Computed values

transition-state theory on optB88-vdW//r2SCAN+rVV10 predicts that the reaction Ru(tmm)(CO)3 → Ru(tmm)(CO)2* + CO (Ru(tmm)(CO)3 = tricarbonyl(trimethylenemethane)ruthenium) at a full inhibitor layer of aniline (bound by aniline + OH* → C6H6N* + H2O; 3.3 per nm²) on hexagonal La2O3(0001) surface with a hydroxyl density of 10.0 OH/nm² (1.20 nm² slab cell, gas phase at 10 Pa) (remark: not checked against measurements; from a constrained structure, not a true saddle; the slab has a lower form; the surface has many forms, and lower ones may exist; with estimated vibrations) has a log k (base 10, k in s⁻¹) for the surface reaction from the adsorbed state at 250 °C of -23.7.
transition-state theory on rev-vdW-DF2//r2SCAN+rVV10 gives the reaction [C4H9S]* + Ru(chd)(CO)3 → [C4H9S]Ru(chd)(CO)2* + CO (Ru(chd)(CO)3 = tricarbonyl(1,3-cyclohexadiene)ruthenium) at a full inhibitor layer of butanethiol (bound by BuSH → C4H9S* + ½ H2; 6.1 per nm²) on bare Cu(111) surface (1.48 nm² slab cell, gas phase at 10 Pa) (remark: not checked against measurements; from a constrained structure, not a true saddle; the final products' energy is unknown; with estimated vibrations) a log10(r_net / s⁻¹) per site at 150 °C, competing reactions neglected of -87.7, a log10(r_net / s⁻¹) per site at 250 °C, competing reactions neglected of -71.3 and a log10(r_net / s⁻¹) per site at 350 °C, competing reactions neglected of -60.1.